Simulation summary

Crystal	Space group	Method	Computed energy gap [eV]
Bi2Sr3O6	#161	r2SCANh	3.8
Ti4Cu3Li2Na3O12	#12	r2SCANh	2.4
MgLi2Ge2Te2Se2	#166	r2SCAN+rVV10	1.5
RbAsS2	#15	HSE06	2.9